First-principles data

[optB88-vdW] 2H-LaBr2, lanthanum-site titanium, 1-in-8 replacement: density of states within about 0.4 eV of the Fermi level = 0.673 states/eV per atom, spin polarisation near the Fermi level = -11.58 %, net spin moment of the cell = 2.583 μB, largest spin moment on one atom = 1.759 μB
[r²SCAN] monoclinic FeCoSi4 [C2/m], (100) surface plane, 12.3 Å thick (remark: doubtful: it includes the strain energy of another functional's geometry): surface energy = 1.58 J/m2
[SevenNet-l3i5+D3(BJ) (machine-learned potential)] hexagonal BiTeCl [P6_3mc], 2D sheet, 1-layer-thick film: energy of formation = -0.56 eV/atom
[LDA (VWN)] Co, (001)-oriented film, about 14 Å thick, with rhodium in place of the outermost cobalt: net moment = 1.22 μB/atom
[GGA-PBEsol] CuAl4 [Immm], (010) surface, 7.7 Å film: mean distance to the nearest neighbour = 2.652 Å, distance between the film's outermost nuclei = 6.138 Å, shortest distance between two atoms = 2.523 Å
[LDA] trigonal SnSi5 [P3m1], neutral silicon monovacancy (site 5 of 5), 24-atom simulation cell, Sn-rich chemical potentials (remark: doubtful: it includes the strain energy of another functional's geometry): defect formation energy = 3.20 eV
[r²SCAN] TiMoN [C2/c], C substituting for N, 1 in 10 (remark: doubtful: it includes the strain energy of another functional's geometry): substitution energy = 1.55 eV
[HSE] WSSe, 2D sheet (remark: doubtful): ionization energy = 5.53 eV
[SCAN] hexagonal BN [P-6m2], 2D sheet, 1-layer-thick film (remark: doubtful: it includes the strain energy of another functional's geometry): energy of formation = -1.43 eV/atom
[GGA-PBE] trigonal AlBN2 [P3m1], (11-20) surface plane, 4.3 Å thick (remark: doubtful: it includes the strain energy of another functional's geometry): surface energy = 1.37 J/m2
[MACE-MPA-0 (machine-learned potential)] HfTaC2 [R-3m], neutral Hf vacancy, 28-atom cell, from the pure elements: defect formation energy = 5.86 eV
[GGA-PBE] cubic B4SbP3 [P-43m], neutral boron monovacancy, 32-atom supercell (remark: doubtful): net spin moment of the cell = 0.353 μB, largest spin moment on one atom = 0.020 μB
[GGA-PBEsol] tetragonal Ti2CN [P4/mmm], carbon-site phosphorus, 1-in-8 replacement: lattice constant a = 3.036 Å, lattice constant c = 4.296 Å, mean distance from the doped site to its 6 nearest neighbours = 2.278 Å, change in volume per atom = 3.318 %
[rSCAN] orthorhombic GaAl5As6 [Pmm2], neutral arsenic monovacancy (site 1 of 4), 24-atom supercell (remark: doubtful: the moment doesn't fit the electron count, so bands are partly filled on this k-mesh): net spin moment of the cell = 0.889 μB, largest spin moment on one atom = 0.083 μB
[WC] trigonal IrPtAl3 [P3m1], (11-20) surface plane, 4.2 Å thick: density of states within about 0.2 eV of the Fermi level = 0.734 states/eV per atom
[GGA-PBEsol] Mn3Co2Ni7 [P2/m]: energy of formation = -0.04 eV/atom